Relaxed structures from a DFT study of Ti(NMe2)4 adsorbed on bare GaAs(110)

They can include metastable forms and reference structures, such as a clean host or a free molecule. Learned potentials proposed many of the starting structures, and made any amorphous part.

A slab (As30C8Ga30H24N4Ti), relaxed in r2SCAN+rVV10 with the first 24 atoms held:
97
Lattice="11.9803 0 0 0 11.2952 0 0 0 32" pbc="T T F"
As 1.997 1.584 5
As 5.99 1.583 5.001
As 9.984 1.584 5
As 1.997 7.231 5
As 5.99 7.231 5
As 9.984 7.231 5
Ga 0 0.397 5.671
Ga 3.993 0.396 5.671
Ga 7.987 0.396 5.671
Ga 0 6.044 5.671
Ga 3.993 6.044 5.671
Ga 7.987 6.044 5.671
Ga 1.996 2.787 7.159
Ga 5.99 2.787 7.159
Ga 9.984 2.787 7.159
As 0 4.211 7.239
As 3.993 4.21 7.239
As 7.987 4.21 7.239
Ga 1.997 8.434 7.158
Ga 5.99 8.434 7.159
Ga 9.984 8.434 7.158
As 0 9.858 7.238
As 3.994 9.858 7.238
As 7.987 9.858 7.238
As 1.995 1.368 9.193
As 5.985 1.378 9.202
As 9.978 1.384 9.204
Ga 0.009 5.69 9.203
Ga 3.992 5.678 9.207
Ga 7.991 5.69 9.199
As 2.005 7.12 9.247
As 9.986 7.114 9.238
Ga 11.974 11.253 9.249
As 5.989 7.114 9.251
Ga 3.993 11.23 9.306
Ga 7.982 11.247 9.277
As 3.968 4.141 11.111
As 0.008 4.187 11.117
As 8.009 4.188 11.12
Ga 1.979 2.739 11.207
Ga 6.009 2.809 11.177
Ga 10 2.782 11.209
Ga 9.951 8.456 11.33
As 7.973 9.912 11.346
As 11.975 9.864 11.294
Ga 5.973 8.441 11.36
Ga 2.021 8.455 11.352
As 3.998 9.912 11.406
Ga 3.904 5.895 12.708
Ga 7.984 5.938 12.735
Ga 11.959 5.947 12.726
Ga 0.013 0.47 12.804
Ga 8.073 0.356 13.13
Ga 4.019 0.355 13.206
As 6.034 1.703 13.312
As 1.977 1.704 13.405
As 10.043 1.745 13.405
As 5.919 6.983 13.399
As 1.959 7.107 13.444
As 9.977 7.12 13.437
H 7.914 8.901 13.928
H 6.363 9.438 14.518
H 4.319 8.942 14.746
C 7.431 9.392 14.774
H 2.712 9.63 14.97
N 7.973 10.73 14.995
H 9.938 9.975 15.123
N 4.285 11.025 15.171
C 3.747 9.667 15.329
H 7.562 8.75 15.646
H 6.727 3.921 15.741
C 9.259 10.622 15.69
Ti 6.265 0.269 15.789
H 9.724 0.305 15.795
H 5.123 3.207 15.825
H 2.459 0.537 15.906
H 3.811 1.652 15.95
C 3.536 0.605 16.091
C 6.079 3.268 16.341
H 3.745 9.357 16.378
N 6.683 1.965 16.498
H 8.707 2.576 16.507
H 5.861 8.639 16.715
H 9.109 10.177 16.681
H 3.729 0.314 17.131
C 7.98 2.064 17.151
H 5.928 3.741 17.321
H 8.37 1.077 17.4
N 6.172 10.604 17.466
C 6.015 9.168 17.651
H 7.894 2.631 18.087
H 6.899 8.738 18.145
H 5.153 8.955 18.298
H 6.217 1.018 18.696
C 6.164 11.232 18.777
H 5.243 10.974 19.32
H 7.003 10.876 19.394

A slab (As30C8Ga30H24N4Ti), relaxed in r2SCAN+rVV10 with the first 24 atoms held:
97
Lattice="11.9803 0 0 0 11.2952 0 0 0 32" pbc="T T F"
As 1.997 1.584 5
As 5.99 1.583 5.001
As 9.984 1.584 5
As 1.997 7.231 5
As 5.99 7.231 5
As 9.984 7.231 5
Ga 0 0.397 5.671
Ga 3.993 0.396 5.671
Ga 7.987 0.396 5.671
Ga 0 6.044 5.671
Ga 3.993 6.044 5.671
Ga 7.987 6.044 5.671
Ga 1.996 2.787 7.159
Ga 5.99 2.787 7.159
Ga 9.984 2.787 7.159
As 0 4.211 7.239
As 3.993 4.21 7.239
As 7.987 4.21 7.239
Ga 1.997 8.434 7.158
Ga 5.99 8.434 7.159
Ga 9.984 8.434 7.158
As 0 9.858 7.238
As 3.994 9.858 7.238
As 7.987 9.858 7.238
As 2.003 1.399 9.21
As 5.981 1.401 9.207
As 9.979 1.402 9.22
Ga 0.006 5.671 9.216
Ga 3.993 5.664 9.217
Ga 7.994 5.678 9.21
As 2.007 7.107 9.248
As 5.987 7.101 9.244
As 9.989 7.1 9.229
Ga 0.003 11.272 9.241
Ga 7.978 11.272 9.24
Ga 3.991 11.244 9.301
Ga 1.996 2.772 11.243
Ga 6.008 2.795 11.222
As 3.994 4.181 11.165
As 7.996 4.215 11.162
As 11.972 4.179 11.156
As 0.013 9.838 11.25
Ga 9.977 2.781 11.258
Ga 9.977 8.439 11.312
Ga 5.947 8.45 11.333
As 7.974 9.854 11.258
Ga 2.041 8.444 11.351
As 4.001 9.938 11.401
Ga 11.922 5.967 12.739
Ga 0.006 0.409 12.771
Ga 8.005 0.445 12.769
Ga 3.973 5.968 12.757
Ga 7.979 6.001 12.762
Ga 4.061 0.372 13.237
As 1.966 1.638 13.389
As 10.005 1.609 13.442
As 6.084 1.733 13.389
As 1.945 7.088 13.44
As 5.97 7.142 13.451
As 9.966 7.19 13.456
H 3.633 8.918 14.579
H 5.875 9.82 14.705
H 4.753 3.978 14.838
H 2.229 9.97 14.757
H 3.068 3.488 15.078
N 4.093 10.904 15.141
C 3.209 9.73 15.175
C 5.452 10.45 15.496
H 6.115 0.01 15.643
C 3.992 3.742 15.6
H 0.068 0.29 15.765
H 0.338 2.79 15.812
H 3.821 4.647 16.2
H 3.083 9.348 16.198
H 6.488 3.154 16.316
N 4.453 2.647 16.439
H 5.424 9.848 16.409
Ti 3.453 1.045 16.585
C 0.669 0.266 16.688
N 1.6 1.373 16.733
C 0.913 2.648 16.738
H 1.183 10.599 16.732
H 1.619 3.471 16.836
C 5.708 2.996 17.073
H 11.95 0.31 17.535
H 0.213 2.697 17.582
H 5.605 3.925 17.649
H 6.041 2.216 17.756
H 5.984 0.153 17.944
N 3.889 0.186 18.233
C 5.235 11.202 18.694
H 5.354 10.138 18.942
H 1.918 0.046 18.955
C 2.933 11.101 19.258
H 2.993 10.024 19.473
H 5.464 0.482 19.603
H 3.141 0.335 20.198

A slab (As30C8Ga30H24N4Ti), relaxed in r2SCAN+rVV10 with the first 24 atoms held:
97
Lattice="11.9803 0 0 0 11.2952 0 0 0 32" pbc="T T F"
As 1.997 1.584 5
As 5.99 1.583 5.001
As 9.984 1.584 5
As 1.997 7.231 5
As 5.99 7.231 5
As 9.984 7.231 5
Ga 0 0.397 5.671
Ga 3.993 0.396 5.671
Ga 7.987 0.396 5.671
Ga 0 6.044 5.671
Ga 3.993 6.044 5.671
Ga 7.987 6.044 5.671
Ga 1.996 2.787 7.159
Ga 5.99 2.787 7.159
Ga 9.984 2.787 7.159
As 0 4.211 7.239
As 3.993 4.21 7.239
As 7.987 4.21 7.239
Ga 1.997 8.434 7.158
Ga 5.99 8.434 7.159
Ga 9.984 8.434 7.158
As 0 9.858 7.238
As 3.994 9.858 7.238
As 7.987 9.858 7.238
As 2.006 1.401 9.209
As 5.985 1.399 9.209
As 9.992 1.403 9.22
Ga 3.993 5.665 9.217
Ga 7.985 5.67 9.215
Ga 11.979 5.677 9.211
As 2.002 7.103 9.243
As 5.982 7.104 9.247
As 9.982 7.099 9.229
Ga 0.009 11.271 9.241
Ga 7.987 11.273 9.241
Ga 3.996 11.245 9.298
Ga 1.982 2.789 11.229
Ga 5.987 2.784 11.233
As 3.988 4.186 11.171
As 8.002 4.175 11.152
As 11.979 4.219 11.166
As 7.98 9.838 11.247
Ga 10.001 2.783 11.258
Ga 5.952 8.44 11.346
Ga 9.993 8.439 11.312
Ga 2.042 8.454 11.33
As 0.015 9.858 11.262
As 3.991 9.934 11.391
Ga 8.047 5.958 12.736
Ga 7.995 0.419 12.762
Ga 11.969 0.442 12.784
Ga 0.009 6.007 12.767
Ga 4.004 5.971 12.766
Ga 3.93 0.363 13.225
As 6.027 1.638 13.374
As 9.97 1.62 13.44
As 1.914 1.729 13.401
As 6.045 7.077 13.431
As 2.011 7.16 13.456
As 9.996 7.189 13.456
H 5.56 9.645 14.446
H 3.992 8.861 14.576
H 7.496 9.886 14.737
C 4.657 9.589 15.053
H 2.031 10.137 15.13
N 4.008 10.906 15.132
H 4.106 3.628 15.169
H 9.003 10.564 15.378
H 6.476 4.024 15.484
C 7.995 10.22 15.65
C 2.694 10.731 15.771
H 2.219 0.401 15.951
H 4.916 9.191 16.043
H 3.3 2.355 16.08
C 4.093 3.107 16.141
Ti 5.472 0.625 16.292
H 8.12 9.327 16.283
N 7.257 11.262 16.322
N 5.376 2.51 16.425
C 6.439 3.485 16.444
H 7.408 3.008 16.588
H 2.811 10.211 16.726
H 3.805 3.836 16.913
H 8.916 1.004 17.117
H 6.287 4.226 17.24
C 8.001 0.498 17.452
N 4.835 0.015 17.995
H 7.399 1.22 18.012
H 6.045 9.594 18.053
H 8.287 10.993 18.149
H 3.58 1.663 18.346
C 5.267 10.088 18.637
C 3.887 0.731 18.819
H 4.433 9.379 18.761
H 2.984 0.132 19.007
H 5.668 10.287 19.642
H 4.321 0.978 19.8

A slab (As30C8Ga30H24N4Ti), relaxed in r2SCAN+rVV10 with the first 24 atoms held:
97
Lattice="11.9803 0 0 0 11.2952 0 0 0 32" pbc="T T F"
As 1.997 1.584 5
As 5.99 1.583 5.001
As 9.984 1.584 5
As 1.997 7.231 5
As 5.99 7.231 5
As 9.984 7.231 5
Ga 0 0.397 5.671
Ga 3.993 0.396 5.671
Ga 7.987 0.396 5.671
Ga 0 6.044 5.671
Ga 3.993 6.044 5.671
Ga 7.987 6.044 5.671
Ga 1.996 2.787 7.159
Ga 5.99 2.787 7.159
Ga 9.984 2.787 7.159
As 0 4.211 7.239
As 3.993 4.21 7.239
As 7.987 4.21 7.239
Ga 1.997 8.434 7.158
Ga 5.99 8.434 7.159
Ga 9.984 8.434 7.158
As 0 9.858 7.238
As 3.994 9.858 7.238
As 7.987 9.858 7.238
As 2.002 1.405 9.221
As 5.981 1.404 9.21
As 9.977 1.401 9.216
Ga 0.008 5.665 9.218
Ga 3.992 5.662 9.218
Ga 7.996 5.676 9.209
As 2.006 7.103 9.245
As 5.988 7.096 9.24
As 9.993 7.097 9.228
Ga 0.004 11.276 9.241
Ga 7.976 11.272 9.238
Ga 3.99 11.249 9.293
Ga 6.011 2.797 11.229
As 3.998 4.186 11.173
As 7.997 4.217 11.163
As 11.972 4.174 11.161
Ga 2.003 2.776 11.264
Ga 9.975 2.778 11.253
Ga 2.032 8.443 11.343
Ga 5.95 8.443 11.326
Ga 9.981 8.438 11.31
As 0.012 9.845 11.252
As 7.975 9.848 11.251
As 4 9.924 11.374
Ga 11.917 5.965 12.737
Ga 0.009 0.405 12.791
Ga 8.005 0.432 12.764
Ga 3.967 5.98 12.76
Ga 7.977 6.004 12.762
Ga 4.076 0.344 13.193
As 1.981 1.622 13.41
As 9.998 1.606 13.431
As 6.087 1.717 13.387
As 1.934 7.096 13.43
As 5.968 7.149 13.451
As 9.965 7.192 13.454
H 3.858 3.317 14.507
H 3.716 8.882 14.541
H 2.268 9.884 14.634
H 5.892 9.824 14.801
C 3.234 9.688 15.102
N 4.077 10.889 15.09
C 4 3.772 15.486
H 5.021 4.177 15.525
C 5.425 10.491 15.536
H 3.295 4.615 15.575
H 11.828 11.145 15.579
H 6.062 0.07 15.668
H 11.799 2.336 15.828
H 3.074 9.317 16.125
Ti 3.161 1.012 16.406
H 5.36 9.947 16.483
H 1.036 10.223 16.52
C 0.446 11.14 16.506
N 1.276 1.025 16.598
N 3.781 2.812 16.553
C 0.471 2.227 16.705
H 1.107 3.109 16.77
H 11.714 11.096 17.341
H 11.809 2.184 17.595
H 5.667 0.989 17.784
C 3.98 3.456 17.839
H 5.011 3.821 17.947
H 3.317 4.328 17.936
N 3.709 0.265 18.07
C 5.078 0.436 18.517
H 3.76 2.775 18.66
H 1.877 10.797 18.744
H 5.571 10.766 18.695
C 2.906 10.908 19.08
H 3.304 9.912 19.322
H 5.111 0.997 19.462
H 2.899 0.193 20.015
